With HSE03, we obtain for rock-salt ytterbium(II) telluride (001) (6.2 Å slab) (remark: 4f levels left out) an electron affinity of 2.83 eV.

Calculations on orthorhombic platinum monosilicide (001) (Pnma) (11.9 Å slab) with PBEsol yield a mean distance to the nearest neighbour of 2.405 Å, a distance between the film's outermost nuclei of 10.82 Å and a shortest distance between two atoms of 2.367 Å.

Calculations on InAlN2 (11-20) (P3m1) (8.3 Å slab) with HSE06@PBE yield an ionization potential of 6.14 eV.

With PBEsol, we obtain for BeZrB (11-20) (P-6m2) (6.8 Å slab) a density of states within about 0.2 eV of the Fermi level of 0.636 states/eV per atom.